Computed values

crystal  symmetry  method  largest magnetic moment from the spin density integrated over an atomic sphere [Bohr magnetons]
CeKO₂  R3̄m, rhombohedral  r2SCAN+U  0.93